Computed values

crystal	symmetry	case	functional	remark	result
Ag4PtCu3	C2/m	-	DFT (PBEsol)	-	D(E) averaged from about 0.4 eV below to about 0.4 eV above E_F 0.282 states/eV per atom; enthalpy of mixing ΔH_mix from the R-3m end members Pt5Cu3 and Ag5Cu3 3.179 meV atom⁻¹
Cr2FeAl	F-43m	neutral Fe-on-Cr antisite defect (next to 4 Al and 4 Cr), calculated in a cell of 32 atoms	v2-sregTM	doubtful	D(E) averaged from about 0.4 eV below to about 0.4 eV above E_F 0.779 states/eV per atom; spin polarisation near the Fermi level -84.45 %; total magnetic moment per cell 6.035 μB; largest local magnetic moment (spin contribution) 1.754 μB
Nb5Ga4	P6_3/mcm	substitutional Li impurity at the Ga site (9-fold site), sublattice concentration 1/16	DFT (PBEsol)	-	D(E) averaged from about 0.4 eV below to about 0.4 eV above E_F 0.535 states/eV per atom
Zr12Al5InN6	P-62m	-	HSE06 hybrid DFT	-	D(E) averaged from about 0.4 eV below to about 0.4 eV above E_F 0.288 states/eV per atom
Ni2Sn	P6_3/mmc	substitutional Fe impurity at the Ni site (11-fold site), sublattice concentration 1/24	r2SCAN+rVV10	-	D(E) averaged from about 0.4 eV below to about 0.4 eV above E_F 0.595 states/eV per atom; spin polarisation near the Fermi level -5.50 %; total magnetic moment per cell 2.535 μB; largest local magnetic moment (spin contribution) 2.450 μB
ordered Hf0.5Zr0.5W2	F-43m	-	HSE06 hybrid DFT	-	D(E) averaged from about 0.4 eV below to about 0.4 eV above E_F 0.312 states/eV per atom; modulus of rigidity (Hill average) 106.3 GPa; E_Hill 276.9 GPa; elastic stiffness constant C11 354.6 GPa; elastic stiffness constant C12 173.2 GPa; elastic stiffness constant C44 118.2 GPa
rock salt scandium monoselenide	Fm-3m	substitutional Ta impurity at the Sc site, sublattice concentration 1/16	r2SCAN-L	-	D(E) averaged from about 0.4 eV below to about 0.4 eV above E_F 0.640 states/eV per atom
RuIr3	P63/mmc	-	HSE06 hybrid DFT	-	D(E) averaged from about 0.4 eV below to about 0.4 eV above E_F 0.893 states/eV per atom
Ca8Zn6CdIn	Cmmm	-	DFT (PBEsol)	-	D(E) averaged from about 0.4 eV below to about 0.4 eV above E_F 0.647 states/eV per atom; enthalpy of mixing ΔH_mix from the I4/mmm end members Ca4Zn3In and Ca4Zn3Cd 0.635 meV atom⁻¹
NiAl2	I4/mmm	substitutional In impurity at the Al site (10-fold site), sublattice concentration 1/20	DFT (PBEsol)	-	D(E) averaged from about 0.4 eV below to about 0.4 eV above E_F 0.388 states/eV per atom
CaMn4Al8	I4/mmm	-	r2SCAN meta-GGA	not the ground state; doubtful	D(E) averaged from about 0.4 eV below to about 0.4 eV above E_F 0.650 states/eV per atom
Ba2PtGa	R3m	neutral Ga vacancy, calculated in a cell of 28 atoms	HISS	-	D(E) averaged from about 0.4 eV below to about 0.4 eV above E_F 0.740 states/eV per atom